DFT results

crystal, symmetry, measured, method, remark, energy of formation [eV per atom]
Zn₃S₂Te, I4̄m2, -, r²SCAN, -, -0.79
NiSr₃O₄, R3̄c, -, HSE06, -, -2.36
PbCdCu₂S₄, I4̄2m, -, PBEsol, -, -0.34
Ti₃N, Cmmm, -, PBEsol, -, -1.07
Mg2SiO4, P-3m1, Mg2SiO4 (Pnma): formation enthalpy -2174 kJ/mol (298 K), PBEsol, -, -2.83
Bi₂AlBaLi, I4̄m2, -, PBEsol+D3(BJ), doubtful: it includes the strain energy of another functional's geometry, -0.56
GaAlSe₅, I4̄, -, r2SCAN+D3(BJ)-ATM, -, -0.56
GaPtV₆, Pm3̄, -, PET-OMat-S (machine-learned potential), -, -0.33
Ni₂Rh₄Ti₂B, I4/mmm, -, SevenNet-l3i5 (machine-learned potential), -, -0.61
RuTi₅, Cmmm, -, SOGGA, -, -0.24
Mo₂W₂ZrC₅, P3m1, -, MACE-MPA-0 (machine-learned potential), -, -0.10
SnPb₄S₃Te₂, Imm2, -, HSE06, -, -0.43
RuSc₂Mg, P4/mmm, -, PBEsol, -, -0.39
Ta₄GeSiN₂, P6̄m2, -, HSE06, doubtful: it includes the strain energy of another functional's geometry, -0.60
GaIn₄P₃Sb₂, Imm2, -, WC, doubtful: it includes the strain energy of another functional's geometry, -0.12
Fe2CoSn3, Cmmm, -, SevenNet-0 (machine-learned potential), -, -0.08
Zn₃BeS₄, Amm2, -, r2SCAN-L, -, -0.98
Zr2TiS3H3Cl3, Cm, -, HSE06+D3(BJ), -, -1.47
PdScAs, F4̄3m, -, LDA, -, -1.10
TiHf₂S₃Se₃, R3, -, rVV10, -, -1.40
InCuPt₂, I4/mmm, -, PBEsol, -, -0.37
LiAg2NbS4, P-42m, -, HSE06, -, -0.83
In₆N₂P₂SbAs, P1, -, LDA, doubtful: it includes the strain energy of another functional's geometry, -0.05
Pb2Zn3CdO6, C2, -, PBEsol, -, -1.14
Ta₄ZrHf₃N₄, I4mm, -, BEEF-vdW, -, -1.07
GaZnHf₄C₂, P6̄m2, -, SevenNet-0 (machine-learned potential), -, -0.71
ZnW₂Ti₃, Cmmm, -, MACE-MPA-0 (machine-learned potential), -, -0.06
TaNbW2Mo8, P-1, -, vdW-DF2, -, -0.08
InAg₃Mg₄, P4/mmm, -, LDA, doubtful: it includes the strain energy of another functional's geometry, -0.22
NiCoZrHf, Amm2, -, PET-OMat-S (machine-learned potential), -, -0.45
GaIn₆Sb₂As₅, R3m, -, BEEF-vdW, doubtful: it includes the strain energy of another functional's geometry, -0.17
HgIn2Te3Se, Cm, -, mBEEF, -, -0.41